DFT results

reaction TiCp2* → Ti(Cp)* + (Cp)* on Si/Ti-terminated C54-TiSi2(131) (axes a < b < c) | r²SCAN+rVV10//rev-vdW-DF2 (remark: this method puts whole depositions too far uphill; an adsorbate's ring lies on the surface, and has nearly left its metal) | reaction energy E_rxn, non-interacting separate adsorbates -0.23 eV